We ran r²SCAN on tetragonal InTa3 (space group #123) (+0.8% axial strain in the [001] direction) and found that its cell volume per atom is 19 Å³ per atom.
We ran SCAN on cubic Ag2BPt6 (space group #225) (remark: doubtful) and found that its N(E) within ~0.2 eV of E_F is 0.824 states/eV per atom.